Computed values

Zr-alloyed PbTiO₃ perovskite with 1 Zr on the Ti sublattice per 8 formula units, SG P4mm, σij = 0, pseudocubic a ≤ b ≤ c
functional: PBEsol on r²SCAN+rVV10 geometries
remark: not checked against measurements; functionals give different forms of the perovskite cell
average a-axis dynamical effective charge of lead: 3.75 e
mean Born effective charge Z*bb of Pb: 3.75 e
mean Pb Born charge Z* parallel to the c axis: 3.36 e
average a-axis dynamical effective charge of titanium: 5.99 e
mean Born effective charge Z*bb of Ti: 5.99 e
mean Ti Born charge Z* parallel to the c axis: 5.18 e